TaNi5 in Cmmm, (100) surface, 3.6 Å film by vdW-DF3-opt1 -> work function 4.91 eV